First-principles data

According to transition-state theory on rev-vdW-DF2//r²SCAN+rVV10, tricarbonyl(trimethylenemethane)ruthenium adsorbed on Si0.5Ge0.5(100) surface in which each Si–Ge dimer has OH on Si and H on Ge, with the OH alternating between the two sides of the row (1.22 nm² cell, gas at 10 Pa) (remark: not checked against measurements; one random arrangement of the alloy) has a log10 of the equilibrium fractional coverage of the molecular (non-dissociated) precursor state at 250 °C, ignoring its reactions of -9.1.

According to transition-state theory on HSE06-D3(BJ)//r²SCAN+rVV10, H2 adsorbed on a full inhibitor layer of aniline (bound by aniline + OH* → C6H6N* + H2O; 2.7 per nm²) on native oxide of molybdenum, modeled as amorphous MoO3 with 4.1 OH per nm² (1.46 nm² cell, gas at 10 Pa) (remark: r2SCAN+rVV10 missed its lab check on layers' densities and losses; one patch of a glass that a learned potential made) has a log10 of the equilibrium fractional coverage of the molecular (non-dissociated) precursor state at 250 °C, ignoring its reactions of -7.0.